First-principles data

Task: estimate the DFT (r2SCAN) result for the (010) Ag2S3Te surface [Cc, no. 9] (5.7 Å thick film).
Answer: electron affinity 3.62 eV

Q: What does DFT (PBEsol) give for a (110) slab of Cr2Mg2O7 (approximately 15 Å thick, indexed in the unit cell of the ordered structure)?
A: The electron affinity is 4.52 eV.

Q: What does DFT (PBEsol) give for a (010) film of BeZnS2 (about 12 Å thick ({10-10} on the underlying hexagonal axes), with Te for the outermost S)?
A: The electron affinity is 3.05 eV.

Q: What does r2SCAN+rVV10 give for a two-dimensional structure of BiSb2ScSe6 [Cm, no. 8] (1 layer thick) (remark: doubtful)?
A: The electron affinity is 4.40 eV.

Q: What does DFT (PBEsol) give for a (11-20) film of Ca2AgAuAs2 (about 9 Å thick)?
A: The electron affinity is 3.72 eV.

Task: estimate the DFT (PBEsol) result for the (001) KNaO6Ru2 surface [C2/c, no. 15] (13.7 Å thick film) (remark: not the ground state; doubtful: the cells may be in different spin or electronic states, so their differences needn't come from the stated change).
Answer: electron affinity 4.17 eV

Task: estimate the HSE12s result for a sheet of Pt4S3Se5 [Pm] (1 layer) (remark: doubtful).
Answer: electron affinity 4.25 eV

Q: What does r2SCAN+rVV10 give for the (100) AsFeSe surface [P21/c, no. 14] (10.7 Å thick film)?
A: The electron affinity is 4.85 eV.

Task: estimate the DFT (LDA) result for the (100) BrHSTl2 surface [P21/m, no. 11] (6.0 Å thick film).
Answer: electron affinity 3.03 eV

Task: estimate the optPBE-vdW result for the (10-10) O5Sc2Zn2 surface [P-3m1, no. 164] (8.3 Å thick film).
Answer: electron affinity 4.23 eV

Q: What does mBEEF give for the (100) surface of FrCdP [P4/nmm] (15.7 Å film)?
A: The electron affinity is 2.51 eV.

Task: estimate the DFT (r2SCAN) result for the (110) BaSiSr surface [F-43m, no. 216] (13.6 Å thick film).
Answer: electron affinity 2.45 eV

Q: What does DFT (LDA) give for a two-dimensional structure of O2PbZn [P4mm, no. 99] (1 layer thick) (remark: doubtful)?
A: The electron affinity is 3.47 eV.

Task: estimate the HISS result for the (100) InO8V2Y surface [I-4m2, no. 119] (10.5 Å thick film).
Answer: electron affinity 4.09 eV

Task: estimate the HISS result for a two-dimensional structure of Se2V.
Answer: electron affinity 4.99 eV

Task: estimate the DFT (LDA) result for the (100) CdFHO surface [Pmn21, no. 31] (12.1 Å thick film).
Answer: electron affinity 4.75 eV